DFT results

TASK run on interstitial C near the SiO2/4H-SiC interfaces on both polar faces (model 3), 3.6 Å into the 4H-SiC from interface 2, the C face, (000-1), of 4H-SiC against SiO2, bonded to 1 C + 3 Si at charge +2, bonded to 1 C + 3 Si at charge -2 (remark: one site in one model; includes a wider rearrangement of the stack; its depth differs with its charge; the same calculation in HSE06 missed its lab check) finished: Et − Ev (0/-1), 4H-SiC = 1.50 eV